We ran r²SCAN on orthorhombic osmium diantimonide [Pnnm] and found that its antimony electric field gradient (Vzz) is -25.0 ×10²¹ V/m², its Sb-site field-gradient asymmetry parameter is 0.63, its Sb quadrupolar coupling constant CQ (absolute value) is 328 MHz and its highest nuclear quadrupole resonance frequency of antimony is 92.3 MHz.